Calculated properties

1. Ca2InBiAs (P2_1/m): r²SCAN+rVV10 nearest neighbours (In–As) 2.67 Å, nearest neighbours (Ca–As) 2.97 Å, nearest neighbours (In–Bi) 3.23 Å
2. YbSi2O2N2 (P1): r2SCAN nearest neighbours (Si–O) 1.61 Å, nearest neighbours (Si–N) 1.71 Å, nearest neighbours (Yb–O) 2.35 Å